Crystal; Case; Functional; Remark; Spacing between cation layers 7 and 8 (counted from the polarization's positive face) [Å]; Spacing between cation layers 8 and 9 (counted from the polarization's positive face) [Å]; Spacing between cation layers 9 and 10 (counted from the polarization's positive face) [Å]; Spacing between cation layers 10 and 11 (counted from the polarization's positive face) [Å]; Spacing between cation layers 11 and 12 (counted from the polarization's positive face) [Å]; Spacing between cation layers 12 and 13 (counted from the polarization's positive face) [Å]
vacuum-separated Hf0.5Zr0.5O2 (011) slab containing 16 cation planes and constructed from the non-centrosymmetric orthorhombic structure (space group Pca2_1); c-axis polarization, alternating hafnium and zirconium planes, uncovered surfaces; r2SCAN+rVV10; "not checked against measurements; it may have no barrier to the lower form; only metastable"; 1.807; 1.784; 1.807; 1.790; 1.791; 1.836